Simulation summary

At the r2SCAN+rVV10 level, SiMe3Cl adsorbed on fluorinated rutile GeO2(110), with 5.6 terminal F and 5.6 bridging F per nm² (not dissociated, surface concentration 0.93E14 cm-2) shows a shortest nonbonded distance from adsorbate Cl to surface F of 3.09 Å and a largest change in Si-Cl bond length on adsorption of 0.011 Å.